HgZnSeS [Cc], -2.4% uniaxial strain along [010]
functional: DFT (PBEsol)
strain energy per atom: 2.725 meV/atom
stress along the uniaxial loading direction (positive for tension): -1.524 GPa